*RuO3(OH) → *RuO4 + *H on the Al/Ru-terminated RuAl(110) facet | rev-vdW-DF2 (remark: this method missed its lab check) | reaction barrier measured from the adsorbed reactant 0.90 eV
hexagonal La2O3 in P-3m1, Hf on La's site next to a vacancy of La, in its lowest form at each charge | r2SCAN (remark: not checked against measurements) | trace of the relaxation volume tensor for q = -2, EF at the VBM 3.9 Å3 | defect relaxation volume in charge state -2 at EF = E_CBM 3.3 Å3 | change in formation energy per unit tensile biaxial strain in the (001) plane for charge state -2 with the Fermi level at the valence band maximum -31 meV/% | minimum ∂E_form/∂ε over orientations, uniaxial tension along [100] with lateral relaxation, charge state -2, Fermi level at Ev -18 meV/% | upper limit over orientations of the formation energy vs. tensile strain slope, uniaxial stress along [100], charge -2, Fermi energy at the valence band edge 15 meV/%
TS3 structure on the Si–O cleavage pathway of Si(OH)3-OSiH3 (a molecular model of SiO2) reacting with H3PO4 in water, 6 further explicit waters, etchant at 1 mol/L, associative path; at this point: Si-O breaks | B3LYP-D4/C-PCM | d(Si–O) for the bond to the leaving group 2.296 Å | magnitude of the unstable-mode frequency 116 cm⁻¹
cubic Y2O3 in Ia-3, antimony incorporated on the yttrium sublattice, on the Y site with 6 O neighbours at a mean 2.28 Å, net spin 0 μB at charge -2 and 1 μB at charge -3 | DD-r2SCAN (remark: it has rearranged away from the named sites; one charge is never the lowest (negative U)) | mass-weighted lattice relaxation ΔQ between the -2 and -3 charge states 8.70 amu^½ Å | largest shift in atomic position between the relaxed -2 and -3 charge states 0.72 Å
Au on Si's site near the interface of pseudomorphic Si0.75Ge0.25 on Si(001), 2.0 Å into the Si from interface 1, at a site bonded to 4 Si | HSE06 (remark: one site in one model) | E(+1/0) − EV, with EV of Si0.75Ge0.25 0.05 eV | energy from the +1/0 defect transition level up to the Si0.75Ge0.25 CBM 0.86 eV | Fermi energy relative to the Si VBM at which charge states +1 and 0 are equally stable 0.31 eV | (+1/0) charge transition level below the CBM of Si 0.82 eV | E(0/-1) − EV, with EV of Si0.75Ge0.25 0.37 eV | energy from the 0/-1 defect transition level up to the Si0.75Ge0.25 CBM 0.55 eV
Si in Fd-3m, Be substituting for Si at the 90° Shockley partial, Burgers vector 1/6⟨112⟩, line along ⟨110⟩, glide plane (111), core structure: glide set, with the single-period reconstruction, one defect per 15.4 Å of line | r2SCAN (remark: this method missed its lab check; the clean core has a lower form, which was corrected for) | defect–dislocation binding energy at EF = EV + 0.08 eV, positive for attraction 1.10 eV | defect–dislocation binding energy at EF = EV + 0.59 eV, positive for attraction 0.46 eV
Si vacancy containing added H near the interface of Si4O5N2 with the (001) face of Si, 1.0 Å into the Si from interface 1 | HSE06 (remark: one site in one model; the passivant doesn't stay bonded at the defect; the defect moves or rebonds away from this site; not checked against measurements) | binding energy with respect to atomic H (positive = exothermic binding), q = +1 → +1 3.54 eV | Eb vs. free H atom (EF = EV of Si, positive if bound) 3.54 eV | binding energy referenced to a single H atom in vacuum (Fermi level midway between the Si VBM and CBM, positive for exothermic binding) 3.38 eV
TiSi2 in Fddd, random distribution of Zr on the Ti sublattice, 11.9 per 100 lattice sites, or 36% of the Ti sites | PBEsol | N(EF) 0.38 states/(eV atom)
aqueous cleavage of the Si-C bond of Si(OH)F2-CH2SiH3 (a cluster model of SiC or SiCO) by OH⁻ with N(CH3)4⁺, 3 further explicit waters, etchant at 1 mol/L, its parts already together, associative path | ωB97M-V/C-PCM//B3LYP-D4 (remark: this method missed its lab check; the change with temperature is unreliable) | log10 of the reaction rate per bond in 1/s from the Eyring equation at 80 °C with the preassociated etchant complex at 1 M -6.3
Nb in Im-3m, interstitial H paired with interstitial O, 108-site supercell | RPBE on rescaled r2SCAN geometries (remark: not checked against measurements; only an order of magnitude, with no vibrational entropy) | log₁₀ K_pair at 100 °C (dilute-limit equilibrium ratio of pair concentration to the product of isolated-solute concentrations, all per host atom) 1.0 | log₁₀ K_pair at 400 °C (dilute-limit equilibrium ratio of pair concentration to the product of isolated-solute concentrations, all per host atom) 0.8
bare NiSi(010), in the setting Pnma, whose b is the shortest axis, Ru atom (bonded to H and 6 C, and to 2 Si and Ni of the surface) of intact adsorbed Ru(EtCp)2, coverage 0.44 per nm² | RPBE ΔSCF on r2SCAN+rVV10 geometries (remark: its lab check passed, but had no case like this; the thin slab distorts; the surface is metastable, as it has a lower form; partly dissociated, with a bond stretched by over 18%; its calibration, in a metal, may not carry over; less sure for a transition metal in a compound) | Ru 3d5/2 binding energy (referenced to the Fermi level, calibrated to one measured line) 280.01 eV
amorphous In-Ga-O with In:Ga = 2:1, Ga atom (neighbours O at 1.94, 1.95, 1.98, 1.98 and 1.99 Å; H at 1.83 Å; nearest metal In at 2.86 Å; 1.83 Å from the defect) at an O vacancy holding one H (charge +1; as H on metal; the missing O was bonded to 2 In and 1 Ga; nearest metals In at 1.9 Å, Ga at 2.0 Å, In at 2.5 Å, In at 3.4 Å and In at 3.4 Å) | LAK ΔSCF on r2SCAN geometries (remark: not checked against measurements; a learned potential made the glass; without the cell's charged background, about 0.2 eV higher per unit of positive charge) | EB(Ga 2p) − ⟨EB(Ga 2p, defect-free film)⟩ -0.33 eV
reaction IrCp(CO)* → Ir(Cp)* + CO* on Ir(100) | harmonic transition-state theory on optB88-vdW//rev-vdW-DF2 (remark: the same calculation in rev-vdW-DF2 missed its lab check on barriers; an adsorbate's ring lies on the surface, and has nearly left its metal; an earlier saddle may be higher) | log10(k1/s⁻¹), forward step, T = 200 °C 7.8 | log10(k1/s⁻¹), forward step, T = 300 °C 8.5 | log10(k1/s⁻¹), forward step, T = 400 °C 9.0
an O vacancy with added F near the interface of amorphous HfO2 on amorphous SiO2 (model 2), 1.0 Å into the amorphous HfO2 from interface 1 | HISS (remark: one site in one model; a lower structure may be missing; not checked against measurements) | ΔE_pass relative to F2 molecules, EF at mid-gap of a-HfO2 (negative = exothermic) -5.34 eV | energy of reaction for passivation from HF with 1/2 H2 given off, Fermi energy at midgap of amorphous HfO2 (negative = exothermic) -2.30 eV
(101)-oriented alpha-cristobalite SiO2 with 4.9 Q3 Si-OH surface sites per nm², band of the skeletal bend at N bonded to two C and Hf (mixed with the skeletal bend at Hf bonded to three N and two O; bend of OH bonded to Hf and Si; the 3rd highest in wavenumber of 3 such; one mode per cell) at the reacting site after the step O-H* + Hf(NEt2)4 → O-Hf(NEt2)3* + HNEt2, 1.6 nm² cell | r2SCAN+rVV10 (remark: the product may have lower forms) | contrib. of named motion to band 37 %
bare Mo(110), band of the antisymmetric C-H stretch of CH2 bonded to C and Zn (mixed with the antisymmetric C-H stretch of CH3 bonded to C; one mode per cell) at the reacting site after the step ZnEt2 → ZnEt* + Et*, 1.1 nm² cell | rev-vdW-DF2 (remark: the product may have lower forms) | d_avg of the bonds involved in the stretching mode 1.104 Å